DFT results

With HSE06 on r²SCAN geometries, we obtain for a Zn atom (bonded to 4 O at 1.93 to 1.99 Å) in amorphous mixed oxide of indium, gallium and zinc in the atomic proportions 4:2:3 (defect-free, melt-quenched sample 4) (remark: such values missed their lab check; a learned potential made the glass) a C_Q (e²qQ/h) of ⁶⁷Zn of 20.1 MHz. Calculations on a Zn atom (with a share of the trapped electrons; neighbours O at 2.06, 2.10 and 2.24 Å; nearest metal Zn at 2.57 Å; 1.67 Å from the defect) at an O vacancy (charge 0; the missing O was bonded to 1 In and 2 Zn; nearest metals Zn at 1.7 Å, Zn at 1.7 Å, In at 2.5 Å, Ga at 3.6 Å and Zn at 3.6 Å) in amorphous InGaZnO4 (cooled at 270 K/ps) with DFT-r2SCAN (remark: such values missed their lab check; a learned potential made the glass) yield a C_Q (e²qQ/h) of ⁶⁷Zn of 19.0 MHz and an EFG asymmetry parameter η of 0.75. With LAK on r²SCAN geometries, we obtain for a Zn atom (bonded to 4 O; 3.60 Å from the defect) at an O vacancy (charge 0; the missing O was bonded to 3 Ga; nearest metals Ga at 1.5 Å, Ga at 1.9 Å, Ga at 2.5 Å, Ga at 3.1 Å and Ga at 3.5 Å) in amorphous Ga-Zn oxide (Ga:Zn = 5:1) (remark: such values missed their lab check; a learned potential made the glass) a C_Q (e²qQ/h) of ⁶⁷Zn of 38.4 MHz. With LAK on r²SCAN geometries, we obtain for a Zn atom (bonded to 4 O; 3.69 Å from the defect) at an O vacancy holding one H (charge -1; as H on metal; the missing O was bonded to 1 In and 3 Zn; nearest metals In at 1.9 Å, Zn at 1.9 Å, Zn at 2.3 Å, Zn at 2.4 Å and Zn at 3.6 Å) in amorphous indium-zinc oxide (1:2 In:Zn) (remark: such values missed their lab check; a learned potential made the glass; it may ionize in a larger cell; metals trap two of the electrons, and in HSE06 such forms are almost never as stable as charge +1) a C_Q (e²qQ/h) of ⁶⁷Zn of -20.2 MHz. Calculations on a Zn atom (neighbours O at 1.98, 1.98 and 2.06 Å; H at 1.64 Å; nearest metal Zn at 2.88 Å; 1.64 Å from the defect) at an O vacancy holding two H (charge 0; as two H on metals; the missing O was bonded to 1 In and 3 Zn; nearest metals Zn at 2.1 Å, Zn at 2.1 Å, Zn at 2.3 Å, In at 2.3 Å and Zn at 3.2 Å) in amorphous In-Zn oxide (In:Zn = 1:3) with LAK on r²SCAN geometries (remark: such values missed their lab check; a learned potential made the glass) yield a C_Q (e²qQ/h) of ⁶⁷Zn of 20.1 MHz and an EFG asymmetry parameter η of 0.58. Calculations on a Zn atom (bonded to 4 O; 3.38 Å from the defect) at interstitial H (charge -1; as a hydroxyl; nearest metals Ga at 2.4 Å, Zn at 2.6 Å, In at 2.9 Å, Zn at 3.0 Å and Zn at 3.0 Å) in amorphous In-Ga-Zn oxide (In:Ga:Zn = 1:3:2) with DFT-r2SCAN (remark: such values missed their lab check; a learned potential made the glass; metals trap two of the electrons, and in HSE06 such forms are almost never as stable as charge +1; includes a lasting rearrangement of the glass) yield a C_Q (e²qQ/h) of ⁶⁷Zn of 24.7 MHz and an EFG asymmetry parameter η of 0.42. Calculations on a Zn atom (bonded to 4 O; 3.85 Å from the defect) at interstitial H (charge -1; as H on metal; nearest metals Zn at 1.6 Å, Zn at 1.7 Å, Ga at 2.3 Å, Zn at 2.9 Å and Zn at 3.0 Å) in amorphous mixed oxide of indium, gallium and zinc in the atomic proportions 1:3:6 with DFT-r2SCAN (remark: such values missed their lab check; a learned potential made the glass; usually not the lowest form at this charge) yield a C_Q (e²qQ/h) of ⁶⁷Zn of 31.6 MHz and an EFG asymmetry parameter η of 0.79. With LAK on r²SCAN geometries, we obtain for a Zn atom (bonded to 4 O; 3.74 Å from the defect) at an O vacancy holding one H (charge +1; as H on metal; the missing O was bonded to 1 Ga and 3 Zn; nearest metals Zn at 1.7 Å, Zn at 1.8 Å, Zn at 2.6 Å, Ga at 3.2 Å and Ga at 3.2 Å) in amorphous gallium-zinc oxide (1:1 Ga:Zn) (remark: such values missed their lab check; a learned potential made the glass; includes a lasting rearrangement of the glass; the sign means little, as η is near 1) a C_Q (e²qQ/h) of ⁶⁷Zn of -27.8 MHz. With DFT-r2SCAN, we obtain for a Zn atom (bonded to 5 O; 3.35 Å from the defect) at an O vacancy holding one H (charge +1; as H on metal; the missing O was bonded to 2 Ga and 1 Zn; nearest metals Ga at 1.8 Å, Ga at 2.1 Å, Ga at 3.2 Å, Zn at 3.4 Å and Zn at 3.4 Å) in amorphous mixed oxide of indium, gallium and zinc in the atomic proportions 1:1:2 (remark: such values missed their lab check; a learned potential made the glass; includes a lasting rearrangement of the glass) a C_Q (e²qQ/h) of ⁶⁷Zn of -21.7 MHz and an EFG asymmetry parameter η of 0.22. Calculations on a Zn atom (neighbours O at 1.89, 1.93 and 1.99 Å; H at 1.81 Å; nearest metal Zn at 3.01 Å; 1.76 Å from the defect) at an O vacancy holding one H (charge -1; as H on metal; the missing O was bonded to 4 Zn; nearest metals Zn at 1.8 Å, Zn at 1.8 Å, Zn at 2.2 Å, Zn at 2.7 Å and Zn at 3.3 Å) in amorphous Ga-Zn oxide (Ga:Zn = 1:5) with LAK on r²SCAN geometries (remark: such values missed their lab check; a learned potential made the glass; metals trap two of the electrons, and in HSE06 such forms are almost never as stable as charge +1; the sign means little, as η is near 1) yield a C_Q (e²qQ/h) of ⁶⁷Zn of -18.7 MHz and an EFG asymmetry parameter η of 0.95. Calculations on a Zn atom (bonded to 3 O; to 4 O without the defect; 1.70 Å from the defect) at an O vacancy (charge 0; the missing O was bonded to 1 Ga and 2 Zn; nearest metals Ga at 1.6 Å, Zn at 1.7 Å, Zn at 1.8 Å, In at 3.0 Å and Ga at 3.4 Å) in amorphous mixed oxide of indium, gallium and zinc in the atomic proportions 5:1:3 with HSE06 on r²SCAN geometries (remark: such values missed their lab check; a learned potential made the glass) yield a C_Q (e²qQ/h) of ⁶⁷Zn of 14.8 MHz. With DFT-r2SCAN, we obtain for a Zn atom (bonded to 4 O; 3.81 Å from the defect) at an O vacancy holding one H (charge +1; as H on metal; the missing O was bonded to 1 In, 1 Ga and 1 Zn; nearest metals Ga at 1.8 Å, Zn at 1.9 Å, In at 2.2 Å, In at 3.5 Å and Ga at 3.5 Å) in amorphous mixed oxide of indium, gallium and zinc in the atomic proportions 2:1:2 (remark: such values missed their lab check; a learned potential made the glass; the sign means little, as η is near 1) a C_Q (e²qQ/h) of ⁶⁷Zn of 13.1 MHz and an EFG asymmetry parameter η of 0.93.